crystal  case  functional  remark  interlayer relaxation between cation layers 1 and 2 relative to the bulk (numbered from the surface, averaged over both faces) [%]  interlayer relaxation between cation layers 2 and 3 relative to the bulk (numbered from the surface, averaged over both faces) [%]  interlayer relaxation between cation layers 3 and 4 relative to the bulk (numbered from the surface, averaged over both faces) [%]  interlayer relaxation between cation layers 4 and 5 relative to the bulk (numbered from the surface, averaged over both faces) [%]
nonpolar o-phase (Pbcn) HfO2 (111) film with 8 layers of metal ions and vacuum on both sides  indices defined for lattice constants 4.9, 5.7, 5.2 Å, nothing adsorbed  r2SCAN+rVV10  this method missed its lab check  -0.2  0.2  0.0  0.1